Calculated properties

| Formula | Space group | Case | Theory | Near-Fermi-level density of states (DOS, window half-width ≈ 0.2 eV) [states/eV per atom] |
|---|---|---|---|---|
| Ir1 Ru1 | #166 | (11-20) surface plane, slab thickness = 4.1 Å | PW91 | 1.204 |